Simulation summary

* Sr5Si2Bi (I4/mcm): r2SCAN+rVV10 daylight transmittance at a film thickness of 200 nm 0.00 %, localized surface plasmon resonance quality factor −ε1/ε2 at 555 nm 0.00, reflectance (555 nm) 44 %, difference in reflectivity between polarization directions at a wavelength of 555 nm 2 points
* CaPr2Cu4P4 (C2/m): r²SCAN daylight transmittance at a film thickness of 200 nm 0.00 %, localized surface plasmon resonance quality factor −ε1/ε2 at 555 nm 0.00, reflectance (555 nm) 42 %, difference in reflectivity between polarization directions at a wavelength of 555 nm 5 points
* Mn2CoAl (F-43m): r²SCAN daylight transmittance at a film thickness of 200 nm 0.00 %, localized surface plasmon resonance quality factor −ε1/ε2 at 555 nm 0.00, reflectance (555 nm) 52 %, difference in reflectivity between polarization directions at a wavelength of 555 nm 0 points
* Cd2Sn2SbAs3 (C2): r2SCAN+rVV10 daylight transmittance at a film thickness of 200 nm 0.00 %, localized surface plasmon resonance quality factor −ε1/ε2 at 555 nm 0.00, reflectance (555 nm) 36 %, difference in reflectivity between polarization directions at a wavelength of 555 nm 4 points
* AgAuTe4 (P2/c): r2SCAN+rVV10 daylight transmittance at a film thickness of 200 nm 0.00 %, localized surface plasmon resonance quality factor −ε1/ε2 at 555 nm 0.07, reflectance (555 nm) 56 %, difference in reflectivity between polarization directions at a wavelength of 555 nm 12 points
* LaTe2 (Pma2): r2SCAN+rVV10 daylight transmittance at a film thickness of 200 nm 1 %, localized surface plasmon resonance quality factor −ε1/ε2 at 555 nm 0.00, reflectance (555 nm) 31 %, difference in reflectivity between polarization directions at a wavelength of 555 nm 6 points